Computed values

HSE06 ΔSCF on r2SCAN+rVV10 geometries run on α-cristobalite SiO2(101) surface with 4.9 single silanol groups per nm², surface O atom (bonded to Si, and to Ru of the adsorbate; accepting an H bond from O; 0.4 Å below the adsorbate-free surface's top heavy atom) beside the adsorbed product of the step O-H* + RuCp2 → O-Ru(C5H5)* + CpH, 0.61 nm⁻² coverage (remark: its lab check passed, but had no case like this; the product may have lower forms) finished: binding energy E_b of the oxygen 1s level with respect to the vacuum level of the surface without adsorbates (calibrated to one measured line) = 535.76 eV, O 1s CLS relative to the substrate component = -2.20 eV
HSE06 ΔSCF on r2SCAN+rVV10 geometries run on clean m-HfO2(001), O atom (bonded to Mo) of intact adsorbed MoO2Cl2, 0.95 nm⁻² coverage (remark: its lab check passed, but had no case like this; the surface is metastable, as it has a lower form; partly dissociated, with a bond stretched by over 18%; at best metastable, as a reacted form is lower; a bond of the surface opens) finished: binding energy E_b of the oxygen 1s level with respect to the vacuum level of the surface without adsorbates (calibrated to one measured line) = 536.48 eV, O 1s CLS relative to the substrate component = 0.44 eV